- CaCuAg (Imma, orthorhombic): PBEsol bulk modulus B 69 GPa
- TaCuAl (Imma, orthorhombic): EAM (force field) (remark: doubtful: it relaxed to a cell whose proportions differ from the given one's by over 8%) bulk modulus B 122 GPa
- Ba2Tl2O5 (Ima2, orthorhombic): MACE-MPA-0 (machine-learned potential) bulk modulus B 72 GPa
- ZnCd2Al3Bi3Te3 (Cm): PET-MAD-S 1.6+D3(BJ) (machine-learned potential) bulk modulus B 44 GPa
- MnAlIn (Imma, orthorhombic): HSE06 (remark: not the ground state) bulk modulus B 51 GPa
- Sc2SbTe (P4/mmm, tetragonal): PBEsol bulk modulus B 72 GPa
- TiSnPtSe6 (Cm, monoclinic): rVV10 bulk modulus B 39 GPa
- MoOBr2I2 (C2/m, monoclinic): rVV10 bulk modulus B 32 GPa
- Cs2HOCl (P21/m): MACE-MPA-0 (machine-learned potential) bulk modulus B 12 GPa
- SrMgGa2 (Fm-3m, cubic): PBEsol bulk modulus B 41 GPa
- Zr2In (I4/mmm, tetragonal): PET-OMAD-S (machine-learned potential) bulk modulus B 93 GPa
- Nb3W2V (P4/mmm, tetragonal): PBEsol bulk modulus B 226 GPa
- ZrGa2Al (P4/mmm, tetragonal): HSE06 bulk modulus B 103 GPa
- ordered Cd0.5Hg0.5S0.5Te0.5 (Cm, monoclinic): Stillinger-Weber (force field) bulk modulus B 52 GPa
- InGa2P2As (Cm, monoclinic): PET-OMAD-S (machine-learned potential) bulk modulus B 68 GPa
- Nb4B2SnSe (P-6m2, hexagonal): HSE06 bulk modulus B 174 GPa
- Sr2SeF2 (I4/mmm, tetragonal): PBEsol bulk modulus B 55 GPa
- Mo2SSeTe2 (Pm): rVV10 bulk modulus B 46 GPa
- TaNbMoAl (P4mm): MACE-MPA-0 (machine-learned potential) bulk modulus B 171 GPa
- AuSeH (P-1): rVV10 (remark: doubtful: it relaxed to a cell whose proportions differ from the given one's by over 8%) bulk modulus B 22 GPa
- Sb2OSSe (C2/m, monoclinic): SevenNet-0+D3(BJ) (machine-learned potential) bulk modulus B 32 GPa
- TaRhNi2 (P4/mmm): SevenNet-l3i5 (machine-learned potential) bulk modulus B 238 GPa
- Li2HfP2 (P-3m1): PET-MAD-S 1.6 (machine-learned potential) bulk modulus B 69 GPa
- CdLuAsS (R3m): PET-MAD-S 1.6 (machine-learned potential) bulk modulus B 51 GPa